Simulation summary

We ran B3LYP-D4/C-PCM on the first intermediate in the aqueous cleavage of the Si-Ge bond of SiH2(OH)-GeH3 (a cluster model of SiGe) by NH2O⁻ (3 further explicit waters, etchant at 1 mol/L, associative path; at this point: adduct) and found that its Si-Ge bond distance (bond to the leaving group) is 2.416 angstrom.

We ran B3LYP-D4/C-PCM on aqueous HF2⁻ + Si(OH)F2-GeH3 (SiGe cluster model), fourth transition state of Si-Ge bond cleavage (3 further explicit waters, etchant at 1 mol/L, associative path; at this point: H transfer) and found that its Si-Ge bond distance (bond to the leaving group) is 5.945 angstrom and its unsigned wavenumber of the imaginary mode is 288 cm⁻¹.